Simulation summary

LAK on r2SCAN geometries run on AlP (F-43m) with C on 1.56% of the Al sites (3.8×10²⁰ cm⁻³), periodic array of neutral dopants, at the undoped r2SCAN lattice, no spin-orbit coupling (remark: not checked against measurements) finished: theoretical average energy above Ev of the dopant-induced gap band in the minority-spin channel = 2.12 eV, theoretical E_min − EV for the minority-spin impurity band in the band gap = 1.89 eV, theoretical top of the minority-spin in-gap impurity band relative to the VBM = 2.19 eV, percentage occupancy of the spin-down (minority) impurity band in the gap = 3 %, degree of localisation on C of the minority-spin impurity band in the gap = 22 %, percentage of the dopant-induced minority-spin band in the gap residing on the atoms next to carbon = 39 %
r²SCAN run on a-In–Ga–Zn–O with cation ratio In:Ga:Zn = 2:1:3, O atom (bonded to 2 In and 2 Zn; 2.54 Å from the defect) at an O vacancy (charge 0; the missing O was bonded to 3 In and 1 Zn; nearest metals In at 1.9 Å, Zn at 2.3 Å, In at 2.4 Å, In at 2.5 Å and Zn at 2.8 Å) (remark: such values missed their lab check; a learned potential made the glass; it may ionize in a larger cell) finished: NQCC C_Q for ¹⁷O = 2.04 MHz, EFG asymmetry parameter η = 0.57
r²SCAN run on excess Ta atom in non-crystalline Al2O3, net charge +3, mean of per-cell minimum-energy sites (remark: this method missed its lab check; a learned potential made the glass) finished: nearest-neighbour distance from Ta = 1.93 Å
HSE06 run on MgO (space group Fm-3m), Sc on Mg's site next to Ti on Mg's site, charge +1, spin 1, about C2v symmetry, nucleus: Sc with 6 O at 2.10 to 2.13 Å, part of the defect, 2.88 Å from the atom with the most spin finished: integrated spin magnetization in the atom's Voronoi volume = 0.125 electrons, spin-up minus spin-down s occupation in the atom's PAW sphere = 0.001 electrons, integrated p spin density inside the atomic PAW sphere = 0.003 electrons, Nd↑ − Nd↓ in the atom's PAW sphere = 0.118 electrons
r2SCAN+rVV10 run on a 2-atom Ni cluster on β-Si3N4(10-10) with 4.5 NH2 and 4.5 NH per nm², lowest form found, unreacted with the surface (remark: this method missed its lab check; may include a change of the surface itself; an atom lies within the surface; rests on an intact structure that is metastable against reacting with the surface) finished: island binding energy per atom with respect to well-separated adatoms (> 0 if bound) = 0.72 eV, adatom detachment energy (one atom, final state an isolated adatom) = 1.44 eV, per-atom energy with the bulk metal as zero = 2.51 eV, mean adsorption energy per atom relative to free atoms (positive = exothermic) = 2.34 eV
r2SCAN with semicore states run on a-In–Ga–Zn–O with cation ratio In:Ga:Zn = 4:1:1, O atom (bonded to 2 In, 1 Ga and 1 Zn at 1.83 to 2.33 Å), defect-free, melt-quenched sample 7 (remark: such values missed their lab check; a learned potential made the glass) finished: NQCC C_Q for ¹⁷O = -3.13 MHz
r²SCAN run on Ga2O3 in the amorphous phase, Ga atom (bonded to 4 O; 3.80 Å from the defect) (the lower in coupling of 2 such) at interstitial H (charge +1; as a hydroxyl; nearest metals Ga at 2.4 Å, Ga at 2.4 Å, Ga at 2.5 Å, Ga at 2.5 Å and Ga at 2.6 Å) (remark: such values missed their lab check; a learned potential made the glass) finished: ⁷¹Ga quadrupole coupling constant (C_Q) = 13.8 MHz, EFG asymmetry parameter η = 0.48
r2SCAN-D4//ωB97X-D3(BJ) run on the reactant complex of the gas-phase ligand exchange VCl4 + Zn(C2H5)2 → V(C2H5)Cl3 + Zn(C2H5)Cl, doublet (remark: not checked against measurements) finished: relative enthalpy at 298 K (vs. separated reactants) = -19.5 kJ/mol
r²SCAN run on In2O3 in the amorphous phase, O atom (bonded to 4 In; 2.78 Å from the defect) at an O vacancy (charge +2; the missing O was bonded to 4 In; nearest metals In at 2.1 Å, In at 2.3 Å, In at 2.6 Å, In at 2.7 Å and In at 3.3 Å) (remark: not checked against measurements; a learned potential made the glass; without the cell's charged background, about 0.2 eV higher per unit of positive charge; with the core hole its sign may differ) finished: initial-state O 1s core-level shift (CLS) from the mean O binding energy in the defect-free film = 0.29 eV, change in the atom's initial-state O 1s binding energy on introducing the defect = 0.43 eV
HISS run on single H₂O (molecular or dissociated into 2 OH) in a-InGaO (In:Ga = 3:1), at a site beside a void where it rests at charge 0 as two hydroxyls, with O bonded to In at 2.06 Å, In at 2.16 Å, and O bonded to In at 2.17 Å, In at 2.21 Å, Fermi level at the conduction band minimum, against water vapour (remark: a learned potential made the glass; not checked against measurements, and a related check on crystals missed; without dispersion; one site in one model; includes a lasting rearrangement of the glass) finished: energy of formation for charge state 0 = -1.16 eV
HSE06 run on sapphire (aluminum oxide), missing Al atom neighboring substitutional Zn on the Al site, charge -2, spin 1, about C1 symmetry, nucleus: O with 3 Al at 1.82 to 2.01 Å and 1 Zn at 2.15 Å, 4.92 Å from the atom with the most spin finished: integrated p spin density inside the atomic PAW sphere = 0.103 electrons
r2SCAN with a full core hole run on a-In–Ga–Zn–O with cation ratio In:Ga:Zn = 5:1:3, O atom (neighbours Zn at 2.03 Å (which has 5 O), Zn at 2.06 Å (5 O), In at 2.08 Å (5 O), In at 2.32 Å (5 O)), pristine structure from quench run 6, 1 eV line broadening, absolute energy scale set by the measured peak of ZnO (remark: such values missed their lab check; a learned potential made the glass) finished: leading-edge position of the O K-edge XAS at σ_abs = 0.25 Mb = 531.38 eV, absorption-weighted mean photon energy ⟨E⟩ at the O K edge from 528 to 548 eV = 538.54 eV, O K-edge XAS peak position (1st of 5 peaks) = 533.6 eV, E_peak (O K-edge XAS, 2nd of 5 peaks) = 537.5 eV, E_peak (O K-edge absorption, peak 3 of 5) = 539.5 eV, position of the 4th of 5 absorption peaks at the O K edge = 542.9 eV
PBEsol on r2SCAN geometries run on excess Sr atom in non-crystalline HfO2, Fermi level at the middle of the band gap (remark: not checked against measurements; a learned potential made the glass) finished: charge state with the lowest formation energy = 2 e
r²SCAN run on In-Zn-O in the amorphous phase (In:Zn at. ratio 1:3), In atom (neighbours O at 2.07, 2.12 and 2.17 Å; H at 1.73 Å; nearest metal Zn at 3.23 Å; 1.73 Å from the defect) at an O vacancy holding one H (charge -1; as H on metal; the missing O was bonded to 3 In and 1 Zn; nearest metals Zn at 1.8 Å, In at 1.9 Å, Zn at 2.0 Å, In at 2.8 Å and In at 3.7 Å) (remark: such values missed their lab check, which had only other elements; a learned potential made the glass; it may ionize in a larger cell; metals trap two of the electrons, and in HSE06 such forms are almost never as stable as charge +1; includes a lasting rearrangement of the glass) finished: ¹¹⁵In C_Q = 468 MHz, EFG asymmetry parameter η = 0.83
r2SCAN+rVV10 run on single adatom of Ag at a step of type A (square microfacet) on Os(0001) finished: E_step − E_terrace (adatom at the lower step edge) = -0.766 eV
HSE06 on r2SCAN+rVV10 geometries run on polar orthorhombic (Pca21) HfO2 with La on 6.25% of the cation sites and compensating vacancies on 1.56% of the O sites, clamped to the polar phase's (001) plane at -3% biaxial strain, in its own lowest orientation, one quasi-random Hf30La2O63 cell (remark: not checked against measurements) finished: offset of the highest occupied level from that of the polar Pca2_1 film, aligned at the anions = -0.11 eV, CBM relative to the polar Pca21 film's CBM, anion-aligned = -0.23 eV
r2SCAN+rVV10 run on adsorbate-free GaAs(110), etch step (*AsH)(*Br)2GaBr → the surface without it + GaBr3(g) (GaBr3 leaving; once the site has reacted with 3 HBr), simulation box with 1.35 nm² in-plane area finished: outward surface dipole change per cell from before to after the step, with any gas-phase product removed = 0.33 e Å
r²SCAN run on amorphous In-Zn oxide (In:Zn = 2:1), Zn atom (bonded to 4 O; 3.97 Å from the defect) at an O vacancy (charge +2; the missing O was bonded to 3 In and 1 Zn; nearest metals Zn at 2.1 Å, In at 2.4 Å, In at 2.5 Å, In at 3.0 Å and Zn at 3.7 Å) (remark: such values missed their lab check; a learned potential made the glass; includes a lasting rearrangement of the glass) finished: ⁶⁷Zn quadrupole coupling C_Q (eQV_zz/h) = 24.0 MHz, EFG asymmetry parameter η = 0.57
DD-r2SCAN run on alpha-quartz GeO2 (space group P3121), Hf on Ge's site, net spin 1 μB at charge +1 and 0 μB at charge 0 finished: (+/0) CTL above the VBM = 1.44 eV, (+/0) CTL below the CBM = 6.39 eV
RPBE on r2SCAN+rVV10 geometries run on orthorhombic (Pca2_1) Hf0.5Zr0.5O2(001) ferroelectric capacitor with O-terminated IrO2(100) electrodes at zero bias, 8 cation planes thick, ordered alloy, rutile IrO2 strained to fit the film, abrupt single-domain model, polarization counted from cubic fluorite, with 1/2 O added for each outermost cation at its top interface, polarized toward the top interface, reached by spontaneous reversal from the opposite polarity (remark: not checked against measurements) finished: out-of-plane E-field in the film (negative if depolarizing) = -5.2 MV/cm
ωB97X-D3(BJ) run on gas-phase reaction CoCp(CO)2 + SiF(OSiH3)3 → CoF(CO)2 + Si(OSiH3)3(cyclo[CHCHCHCHCH]), second reactant: a molecular model of a fluoride; surface modeled: silica finished: Co–F internuclear separation for the new bond in the first-listed product = 1.80 Å, Mayer bond index for the Co-F bond formed in the first product = 0.74, q_Hirshfeld(Co) in product 1 = 0.25 e, r_Si–C (new bond in product 2) = 1.87 Å, second-product Mayer bond order for the newly created Si–C bond = 0.98, Hirshfeld charge q(Si) at the reaction site of product 2 = 0.56 e
harmonic transition-state theory on rev-vdW-DF2 run on the reaction SiHCl3* → SiHCl2* + Cl* on Si-terminated Mo3Si(110) precovered with 3.0 CO per nm², 1.35 nm² cell (remark: this method missed its lab check on clean surfaces' barriers; DFT didn't follow the whole path) finished: log10 k_fwd (s⁻¹) at 200 °C = 11.0, log10 k_fwd (s⁻¹) at 300 °C = 11.2, log10 k_fwd (s⁻¹) at 400 °C = 11.3, log10 of the site-normalized backward rate constant in s⁻¹ at unit coverages, 300 °C = 3.7
optB88-vdW//rev-vdW-DF2 run on CH3CCH adspecies on the Al termination of Ni2Al3(10-11) (remark: the same calculation in rev-vdW-DF2 missed its lab check) finished: adsorption energy (negative values indicate binding) = -2.72 eV, ΔE_form (ref. CH4(g) and H2(g)) = 2.05 eV
r2SCAN on HSE06 geometries run on zincblende Si0.5Ge0.5, O interstitial neighboring a F interstitial, an ordered alloy, charge 0, spin 1/2, about Cs symmetry, nucleus: O with 1 Si at 1.62 Å and 1 Ge at 1.86 Å, part of the defect, 2.61 Å from the atom with the most spin (remark: this charge is never the stable one; sensitive to the k-mesh) finished: oxygen-17 quadrupole coupling constant (QCC) = -5.34 MHz, integrated spin magnetization in the atom's Voronoi volume = 0.042 electrons